When Ba₆TeSe₄ (Cmcm) is calculated with r2SCAN+rVV10, the mean Bader charge on barium atoms is 1.29 e, the mean Bader charge on tellurium atoms is -1.50 e and the mean Bader charge on selenium atoms is -1.50 e.